Relaxed structures from a DFT study of As on Ga's site next to Si on Ga's site in GaAs (F-43m)

They can include metastable forms, forms that only their symmetry keeps from distorting, and reference structures, such as a clean host or a free molecule. Many lattices were held, and may come from another functional. Learned potentials proposed many of the starting structures, and made any amorphous part.

A supercell with the defect (109 As, 106 Ga and 1 Si atoms, charge +1), relaxed in r2SCAN:
216
Lattice="0 0 -17.0037 17.0042 0 0 0 -17.0043 0" pbc="T T T"
Ga 11.325 -17.003 -16.999
Ga 14.16 -14.169 -16.967
Ga 11.337 -11.34 -17
Ga 16.998 -11.323 -16.997
Ga 14.164 -8.506 -17
Ga 16.996 -5.685 -16.994
Ga 2.781 -2.839 -16.942
Si 16.912 -0.042 -16.915
As 1.359 -15.64 -15.614
As 7.08 -15.588 -15.594
As 12.735 -15.583 -15.576
As 4.227 -12.782 -15.596
As 9.914 -12.751 -15.587
As 15.582 -12.743 -15.583
As 1.417 -9.917 -15.586
As 7.073 -9.924 -15.592
As 12.749 -9.92 -15.584
As 4.248 -7.077 -15.592
As 9.914 -7.085 -15.587
As 15.581 -7.094 -15.58
As 1.403 -4.286 -15.553
As 7.081 -4.248 -15.59
As 12.751 -4.248 -15.578
As 4.246 -1.415 -15.594
As 9.914 -1.417 -15.587
As 15.535 -1.391 -15.536
Ga 5.664 -14.174 -14.175
Ga 11.322 -14.159 -14.161
Ga 16.969 -14.17 -14.163
Ga 2.831 -11.343 -14.176
Ga 8.496 -11.332 -14.173
Ga 14.161 -11.329 -14.159
Ga 5.664 -8.5 -14.178
Ga 11.331 -8.501 -14.169
Ga 17.001 -8.507 -14.163
Ga 8.497 -5.67 -14.171
Ga 14.166 -5.673 -14.165
Ga 0.01 -2.842 -14.153
Ga 5.668 -2.836 -14.171
Ga 11.325 -2.835 -14.167
Ga 2.828 -0.029 -14.165
Ga 8.498 0 -14.171
Ga 14.119 -16.972 -14.116
Ga 2.835 -5.689 -14.146
As 4.237 -15.587 -12.765
As 9.916 -15.587 -12.753
As 1.413 -12.764 -12.763
As 7.081 -12.753 -12.76
As 4.247 -9.92 -12.763
As 9.916 -9.919 -12.754
As 7.082 -7.087 -12.757
As 12.751 -7.087 -12.75
As 4.251 -4.252 -12.754
As 9.914 -4.254 -12.753
As 15.579 -4.248 -12.751
As 7.082 -1.416 -12.756
As 15.578 -15.583 -12.735
As 12.75 -12.752 -12.748
As 15.586 -9.921 -12.748
As 1.412 -7.096 -12.742
As 1.413 -1.421 -12.741
As 12.739 -1.424 -12.741
Ga 11.337 -17.001 -11.333
Ga 2.832 -14.169 -11.338
Ga 8.502 -14.165 -11.342
Ga 14.165 -14.159 -11.32
Ga 5.669 -11.33 -11.346
Ga 11.335 -11.332 -11.333
Ga 17.002 -11.342 -11.335
Ga 2.834 -8.512 -11.333
Ga 8.501 -8.5 -11.338
Ga 14.169 -8.502 -11.33
Ga 0 -5.669 -11.333
Ga 5.67 -5.671 -11.339
Ga 11.334 -5.669 -11.334
Ga 2.839 -2.843 -11.329
Ga 8.5 -2.836 -11.339
Ga 14.166 -2.835 -11.326
Ga 5.664 0 -11.344
Ga 17.001 0.001 -11.325
As 1.418 -15.585 -9.919
As 7.089 -15.585 -9.931
As 12.757 -15.587 -9.914
As 9.921 -12.753 -9.92
As 15.59 -12.752 -9.91
As 4.251 -12.746 -9.93
As 1.415 -9.922 -9.918
As 7.086 -9.918 -9.923
As 12.755 -9.92 -9.915
As 4.251 -7.087 -9.925
As 9.919 -7.086 -9.919
As 15.588 -7.086 -9.915
As 1.417 -4.254 -9.917
As 7.085 -4.254 -9.923
As 12.753 -4.255 -9.915
As 4.253 -1.418 -9.922
As 9.931 -1.421 -9.933
As 15.586 -1.418 -9.916
Ga 2.841 -17.002 -8.512
Ga 8.536 -16.999 -8.534
Ga 0.005 -14.172 -8.497
Ga 5.683 -14.152 -8.527
Ga 11.345 -14.165 -8.501
Ga 2.838 -11.33 -8.505
Ga 8.509 -11.33 -8.507
Ga 14.175 -11.333 -8.495
Ga 0.003 -8.502 -8.491
Ga 5.671 -8.498 -8.508
Ga 11.339 -8.501 -8.501
Ga 2.838 -5.676 -8.504
Ga 8.504 -5.668 -8.503
Ga 14.172 -5.672 -8.497
Ga 0 -2.838 -8.503
Ga 5.673 -2.836 -8.509
Ga 11.337 -2.836 -8.502
Ga 14.176 -0.001 -8.494
As 4.275 -15.577 -7.119
As 9.932 -15.584 -7.089
As 15.6 -15.592 -7.073
As 1.423 -12.752 -7.087
As 12.763 -12.754 -7.08
As 7.092 -12.746 -7.092
As 4.251 -9.909 -7.089
As 9.924 -9.918 -7.085
As 15.594 -9.927 -7.073
As 1.415 -7.073 -7.074
As 7.087 -7.085 -7.087
As 12.757 -7.088 -7.082
As 4.254 -4.256 -7.092
As 9.923 -4.255 -7.086
As 15.589 -4.249 -7.082
As 1.426 -1.418 -7.094
As 7.137 -1.424 -7.138
As 12.754 -1.416 -7.084
Ga 5.768 -16.965 -5.766
Ga 8.527 -14.152 -5.683
Ga 14.179 -14.177 -5.661
Ga 2.891 -14.141 -5.703
Ga 0.008 -11.353 -5.651
Ga 5.684 -11.314 -5.684
Ga 11.348 -11.331 -5.668
Ga 2.835 -8.495 -5.667
Ga 8.508 -8.499 -5.67
Ga 14.18 -8.502 -5.664
Ga 5.671 -5.67 -5.67
Ga 11.339 -5.672 -5.669
Ga 2.846 -2.83 -5.686
Ga 8.509 -2.837 -5.673
Ga 14.165 -2.838 -5.671
Ga 0.016 -0.022 -5.667
Ga 11.344 0 -5.664
Ga 0.009 -5.64 -5.647
As 4.393 -1.421 -4.411
As 1.455 -15.555 -4.291
As 7.118 -15.574 -4.274
As 4.266 -12.726 -4.263
As 9.931 -12.744 -4.252
As 1.416 -9.916 -4.25
As 7.089 -9.909 -4.251
As 9.924 -7.088 -4.251
As 7.09 -4.254 -4.253
As 12.752 -4.254 -4.25
As 9.921 -1.417 -4.254
As 12.763 -15.587 -4.237
As 15.605 -12.793 -4.222
As 12.766 -9.922 -4.247
As 4.247 -7.075 -4.248
As 15.592 -7.078 -4.249
As 1.419 -4.199 -4.216
As 15.585 -1.419 -4.249
Ga 5.721 -14.122 -2.886
Ga 5.678 -2.822 -2.854
Ga 8.512 -17.001 -2.84
Ga 0.042 -14.198 -2.797
Ga 11.337 -14.168 -2.832
Ga 2.842 -11.322 -2.841
Ga 8.513 -11.325 -2.837
Ga 14.181 -11.346 -2.828
Ga 0 -8.497 -2.832
Ga 5.668 -8.495 -2.835
Ga 11.336 -8.512 -2.832
Ga 2.829 -5.654 -2.83
Ga 8.505 -5.674 -2.836
Ga 14.144 -5.694 -2.833
Ga 16.923 -2.853 -2.789
Ga 11.329 -2.843 -2.839
As 2.884 -0.06 -2.844
Ga 14.163 -0.029 -2.827
As 9.919 -15.584 -1.418
As 15.609 -15.639 -1.355
As 4.319 -15.513 -1.438
As 12.762 -12.763 -1.414
As 1.417 -12.738 -1.416
As 7.098 -12.74 -1.419
As 4.25 -9.915 -1.416
As 9.92 -9.918 -1.414
As 15.587 -9.916 -1.417
As 1.416 -7.08 -1.417
As 7.073 -7.072 -1.416
As 12.74 -7.096 -1.411
As 9.916 -4.252 -1.417
As 15.546 -4.293 -1.399
As 4.214 -4.196 -1.424
As 7.088 -1.414 -1.428
As 12.739 -1.421 -1.413
As 1.193 -1.454 -1.223
Ga 2.806 -14.185 -0.034
Ga 8.502 -14.169 -0.002
Ga 5.654 -11.348 -0.006
Ga 2.832 -8.497 0
Ga 8.492 -8.5 -0.001
Ga 11.332 -5.668 0.002
Ga 5.646 -5.637 -0.01
Ga 8.5 -2.835 -0.002
Ga 14.151 -2.841 -0.01
Ga 5.674 -0.007 -0.012
